First-principles data

baddeleyite-type HfO$_2$, yttrium replacing hafnium next to nitrogen replacing oxygen, charge +3, spin 1/2, on the O site with 3 Hf at a mean 2.08 Å, about C1 symmetry, nucleus: O with 1 N at 1.36 Å and 3 Hf at 2.26 to 2.36 Å, 1.36 Å from the atom with the most spin
functional: DD-PBE0 on HSE06 geometries
isotropic ¹⁷O hyperfine constant A$_{iso}$: -12.8 MHz
anisotropic ¹⁷O hyperfine coupling constant b (A∥ = a + 2b): -22.0 MHz
¹⁷O quadrupolar coupling constant C$_Q$: -12.2 MHz
Voronoi atomic spin population ρ: 0.114 electrons

α-Al$_2$O$_3$, palladium replacing aluminum, charge -1, spin 1, about C3 symmetry, nucleus: O with 3 Al at 1.81 to 1.95 Å and 1 Pd at 2.18 Å, 2.18 Å from the atom with the most spin, mean of 6 alike
functional: HSE06 hybrid DFT
isotropic ¹⁷O hyperfine constant A$_{iso}$: -32.0 MHz
anisotropic ¹⁷O hyperfine coupling constant b (A∥ = a + 2b): -9.04 MHz
¹⁷O quadrupolar coupling constant C$_Q$: 2.20 MHz
asymmetry parameter η: 0.52
Voronoi atomic spin population ρ: 0.096 electrons
N$_s$↑ − N$_s$↓ in the atom's PAW sphere: 0.008 electrons